zinc nitride fluoride (Zn2NF) [Pna21] | the Wannier-Mott model (on r2SCAN's masses and permittivity) | exciton radius in the hydrogenic Wannier-Mott model 13.1 Å | E_b (Wannier-Mott) 0.122 eV
CaN2Sn [P63/mmc] | the Wannier-Mott model (on r2SCAN's masses and permittivity) | exciton radius in the hydrogenic Wannier-Mott model 24.3 Å | E_b (Wannier-Mott) 0.045 eV